{"compound": "clean Si0.75Ge0.25(001)-(2×1) strained to Si (−1.0%)", "system": "reaction Si2H6(g) → Si2H5* + H* (dissociative adsorption; Si2H5 goes to the Ge atom and H to the Si atom) at the two atoms of one dimer (bare Si and bare Ge), 2.36 nm² supercell", "method": "RPBE//r2SCAN+rVV10", "remark": "r2SCAN+rVV10 missed its lab check on barriers; one random arrangement of the alloy", "activation barrier (from the adsorbed state) [eV]": 0.32, "transition-state energy (relative to the separated reactants) [eV]": 0.46, "reverse barrier [eV]": 1.60, "overall barrier (largest rise from any state to a later one) [eV]": 0.46}
{"compound": "a-SiO2 (1.4 free OH nm⁻²)", "system": "etch step (*O)2SiF2 + HF(g) + HF(g) → (*O)SiF3 + *OH + HF(g) (HF breaking the Si-O back bond, with a second HF as the proton's relay; once the site has reacted with 1 HF), Si site with initial bond lengths Si-F 1.58, 1.58 Å and Si-O 1.59, 1.60 Å, breaking the 1.60 Å bond, 1.45 nm² cell", "method": "HSE06-D3(BJ)//r2SCAN+rVV10", "remark": "one patch of a glass that a learned potential made; one site of one small amorphous model; the surface is metastable, as it has a lower form", "lowest unoccupied level of the slab (after the step, with any gaseous product gone, relative to vacuum) [eV]": -1.99}
{"compound": "conversion of adsorbed CH3CH2C(O)CHCHCHCH and adsorbed oxygen into adsorbed CH3CHC(O)CHCHCHCH and adsorbed OH on Ir(111)", "method": "rev-vdW-DF2", "remark": "not checked against measurements", "reaction energy (each species adsorbed separately) [eV]": -0.17}
{"compound": "formation of NH* and C* from CNH* on the Ni-terminated (100) facet of δ-phase Ni2Si (axis convention b < a < c)", "method": "r2SCAN+rVV10//rev-vdW-DF2", "remark": "not checked against measurements", "reaction energy (each species adsorbed separately) [eV]": 0.69}
{"compound": "CF adsorbed on Ru(0001)-(2×2)-O with 0.25 ML O in hcp hollows", "system": "not dissociated, surface concentration 0.99E14 cm-2", "method": "r2SCAN+rVV10", "remark": "at best metastable, as a reacted form is lower in r2SCAN+rVV10", "shortest bond from adsorbate C to surface Ru [Å]": 2.00, "largest change in C-F bond length on adsorption [Å]": 0.044}
{"compound": "dissociative ionization of gas-phase SeI2 by electron impact to give SeI⁺ + I + 2e⁻", "method": "r2SCAN-D4//ωB97X-D3(BJ)", "remark": "not checked against measurements", "thermochemical threshold energy at 0 K [eV]": 10.19}
{"compound": "gaseous RhH(PF3)2", "system": "name: hydridobis(trifluorophosphine)rhodium", "method": "r2SCAN-D4//ωB97X-D3(BJ)", "remark": "not checked against measurements", "vertical ionization energy [eV]": 8.86, "adiabatic ionization energy [eV]": 8.01, "vertical electron affinity [eV]": 1.25, "adiabatic electron affinity [eV]": 1.90, "anion vertical detachment energy [eV]": 2.44}
{"compound": "amorphous In-Ga-Zn oxide (In:Ga:Zn = 1:1:4)", "system": "Zn atom (bonded to 4 O at 1.88 to 2.01 Å), defect-free, quenched sample 2", "method": "r2SCAN with semicore states", "remark": "such values missed their lab check; a learned potential made the glass", "quadrupole coupling C_Q of ⁶⁷Zn [MHz]": 15.9}
{"compound": "wurtzite GaN with Ca on 16.7% of the cation sites and Ge on 16.7% of the cation sites", "system": "stress-free, one quasi-random Ga32Ca8Ge8N48 cell, lowest unconstrained path found for polarization reversal in 48 formula units", "method": "r2SCAN+rVV10", "remark": "not checked against measurements", "switching barrier [meV per formula unit]": 80.6}
{"compound": "non-crystalline HfO2", "system": "reaction Hf-O + NH3 → Hf-NH2 + H-O of one molecule with one Hf-O bond, one reaction site selected for a low transition state, bond length 3.55 Å, 6 O on the attacked Hf, 3 Hf on the leaving O, angles to that bond at O of 85°, 95° and 126°", "method": "transition-state theory on r2SCAN+rVV10", "remark": "not checked against measurements; a learned potential made the glass; other bonds change too; may be several orders of magnitude too high; the search is unsure in glasses with a metal; the attacked bond doesn't fully break; no tunnelling or back reaction", "log10 of the rate constant in s⁻¹ (once the molecule is beside the bond, 25 °C)": 8.7}
{"compound": "two-atom system of uncharged Pd and Ta in free space", "system": "energies in the center-of-mass system, collision at zero impact parameter, lowest state found", "method": "scalar-relativistic CCSD(T)", "remark": "not checked against measurements", "distance of closest approach (at 300 eV) [Å]": 0.947, "distance of closest approach (at 1000 eV) [Å]": 0.721, "distance of closest approach (at 3000 eV) [Å]": 0.531}
{"compound": "interstitial carbon at the (221)[1-10] Σ9 symmetric tilt grain boundary of CsCl-type RuAl", "system": "solute coverage of one atom per 0.80 nm²", "method": "RPBE", "remark": "not checked against measurements", "segregation energy from an interstitial site in bulk RuAl (negative if bound) (most stable site) [eV]": -0.87}
{"compound": "4H-SiC(000-1) with single-bilayer steps and hydrogen passivation everywhere but the reaction site", "system": "reaction N2(g) → N2* (addition to dangling bonds; one N atom bonds to each site) at two neighbouring atoms of a step's edge (bare Si and bare Si), 2.62 nm² supercell", "method": "HSE06-D3(BJ)//r2SCAN+rVV10", "remark": "r2SCAN+rVV10 missed its lab check on barriers; a spin crossing wasn't calculated; a structure isn't fully relaxed; its electronic state is in doubt", "transition-state energy (relative to the separated reactants) [eV]": 0.08}
{"compound": "2H-aluminium nitride", "system": "N self-interstitial, charge +2, spin 1/2, about C1 symmetry, nucleus: Al with 4 N at 1.82 to 1.99 Å, 2.54 Å from the atom with the most spin", "method": "r2SCAN on HSE06 geometries", "remark": "the isotropic part lacks core polarization", "isotropic ²⁷Al hyperfine coupling a [MHz]": 38.0, "axial ²⁷Al hyperfine coupling b (A∥ = a + 2b) [MHz]": 5.73}
{"compound": "zinc-blende SiC (3C, F-43m) with 3.12% Al substitution on the Si sublattice (1.5×10²¹ dopants/cm³)", "system": "neutral dopants arranged periodically, fixed undoped r2SCAN cell, without spin-orbit interaction", "method": "LAK on r2SCAN geometries", "remark": "not checked against measurements", "number of free holes per dopant": 1}
{"compound": "BN (boron nitride)", "space_group": "F-43m", "system": "Ni replacing B, ground-state structure at each charge state q", "method": "DFT-HSE06", "remark": "not checked against measurements", "transition level above the valence band top at a hydrostatic volume change of -1.5% (0/-1) [eV]": 2.771, "transition level above the valence band top at a hydrostatic volume change of +1.5% (0/-1) [eV]": 2.695, "transition level above the valence band top at -2% biaxial strain in the (001) plane in the most favourable orientation (0/-1) [eV]": 2.662, "transition level above the valence band top at +2% biaxial strain in the (001) plane in the most favourable orientation (0/-1) [eV]": 2.410, "transition level above the valence band top at -1% strain under uniaxial stress along [110] in the most favourable orientation (0/-1) [eV]": 2.676}
{"compound": "D022 Al3Ti(112) / 7.3 F atoms per nm² / D022 Al3Ti(112) junction", "system": "listed from the bottom up, close-packed rows parallel, the two leads twinned", "method": "LDA + Landauer transport", "remark": "the same calculation in r2SCAN missed its lab check on sharp joins of pure metals; an idealized interface; its magnetic state is unsure; a lower structure may exist", "specific resistance of one spin channel alone (spin up) [fΩ m²]": 5.15, "specific resistance of one spin channel alone (spin down) [fΩ m²]": 5.15}
{"compound": "bare (0001) face of cobalt", "system": "reaction Hf(NMe2)4 → Hf(NMe2)3* + NMe2* (Hf(NMe2)4 = tetrakis(dimethylamido)hafnium) at a full inhibitor layer of butanethiol (bound by BuSH → C4H9S* + ½ H2; 6.1 per nm²), less one molecule per cell,, 1.47 nm² slab cell, gas phase at 10 Pa", "method": "transition-state theory on optB88-vdW//r2SCAN+rVV10", "remark": "not checked against measurements; a structure isn't fully relaxed; a surface atom is drawn up, over an unknown barrier; from a constrained structure, not a true saddle; the final products' energy is unknown; with estimated vibrations", "log10 of the net rate per site in s⁻¹, ignoring competing reactions (150 °C)": -52.8, "log10 of the net rate per site in s⁻¹, ignoring competing reactions (250 °C)": -43.8, "log10 of the net rate per site in s⁻¹, ignoring competing reactions (350 °C)": -37.6}
{"compound": "monoclinic zirconium oxide", "system": "Zr vacancy, charge -3, spin 1/2, about C1 symmetry, nucleus: Zr with 7 O at 1.96 to 2.32 Å, 4.68 Å from the atom with the most spin", "method": "r2SCAN on HSE06 geometries", "remark": "this charge is never the stable one; the isotropic part is numerically unsure by about 3 MHz; the isotropic part lacks core polarization; in a test radical the isotropic part was over 25% off the all-electron value", "isotropic ⁹¹Zr hyperfine coupling a [MHz]": -1.84}
{"compound": "Si(100)-p(2×2) (clean, buckled dimers)", "system": "surface Si atom (bonded to 3 Si, and to C of the adsorbate; 0.4 Å below the adsorbate-free surface's top heavy atom) beside intact adsorbed CO2, adsorbate coverage of 0.85 per nm²", "method": "r2SCAN+rVV10", "shortest bond length Si-Si [Å]": 2.33, "longest bond length Si-Si [Å]": 2.34, "bond length Si-C (to the adsorbate) [Å]": 1.99}
{"compound": "aqueous protolytic equilibrium [Ce(HO2)(H2O)6]²⁺ ⇄ [Ce(HO2)(OH)(H2O)5]⁺ + H⁺", "system": "ligand, in any protonation state: peroxide", "method": "ωB97M-V/C-PCM//B3LYP-D4 with no outer waters and a literature proton hydration energy", "remark": "the same calculation in ωB97M-V/SMD missed its lab check", "pKa at 25 °C": 4.2}
{"compound": "dissociation of PdOF into PdO and F in the gas phase", "method": "B2GP-PLYP-D3(BJ)//ωB97X-D3(BJ)", "remark": "not checked against measurements", "bond dissociation energy at 0 K [eV]": 3.87}
{"compound": "gaseous SiHClI⁺", "system": "cation of: chloroiodosilyl radical", "method": "ωB97M-V//ωB97X-D3(BJ)", "ground-state spin multiplicity": 1}
{"compound": "the gas-phase dissociation SiCl2(AsH3)⁻ (in loosely held pieces) → SiCl2⁻ + AsH3", "method": "ωB97M-V//ωB97X-D3(BJ)", "remark": "not checked against measurements", "dissociation energy at 0 K [eV]": 0.17}